{"compound": "SmNiRuGe2", "space_group": "I-4m2", "method": "PBEsol+U", "remark": "doubtful: the cell isn't fully relaxed", "density of states within about 0.2 eV of the Fermi level [states/eV per atom]": 1.008, "spin polarisation near the Fermi level [%]": 46.73, "largest spin moment on one atom [μB]": 5.100}
{"compound": "Fe₄IrIn₅", "space_group": "P4/mmm", "method": "PBEsol", "remark": "doubtful: the average over energy may be far from the value at the Fermi level itself, and can even change the other way", "density of states within about 0.2 eV of the Fermi level [states/eV per atom]": 1.083}
{"compound": "Fr₂AgCl₆", "space_group": "Fm-3m", "system": "at 3 GPa", "method": "r2SCAN", "density of states within about 0.2 eV of the Fermi level [states/eV per atom]": 0.396}
{"compound": "Mn₃FeCo₂", "space_group": "P4/mmm", "method": "r2SCAN", "density of states within about 0.2 eV of the Fermi level [states/eV per atom]": 1.064, "spin polarisation near the Fermi level [%]": 24.32, "largest spin moment on one atom [μB]": 3.127}
{"compound": "Rh₃Ag₂Cu₂", "space_group": "I4mm", "method": "optB88-vdW", "density of states within about 0.2 eV of the Fermi level [states/eV per atom]": 1.039}
{"compound": "SrPbCu₂As₂", "space_group": "P-3m1", "system": "lattice parameters set to SrCaCu₂As₂ values", "method": "HSE06", "density of states within about 0.2 eV of the Fermi level [states/eV per atom]": 0.076}
{"compound": "NiCu₂Al₃", "space_group": "P4/mmm", "method": "PBEsol", "density of states within about 0.2 eV of the Fermi level [states/eV per atom]": 0.213}
{"compound": "FePt3", "space_group": "I4/mmm", "system": "+0.75% biaxial strain in the (001) plane", "method": "r2SCAN+rVV10", "density of states within about 0.2 eV of the Fermi level [states/eV per atom]": 0.821, "mean Fermi velocity [10⁵ m/s]": 3.269, "spin polarisation near the Fermi level [%]": -18.46, "largest spin moment on one atom [μB]": 3.478, "orbital moment of the most magnetic element [μB]": 0.089, "energy relative to the unstrained cell [meV/atom]": 1.486, "experiment": "unstrained FePt3 (Pm-3m): ordered moment 3.3 μB (for Fe)"}